Calculated properties

Calculations on the neutral point defect S_Ta in a sheet of tantalum disulphide (TaS₂) (36-atom supercell) with LDA yield a work function φ of 5.41 eV.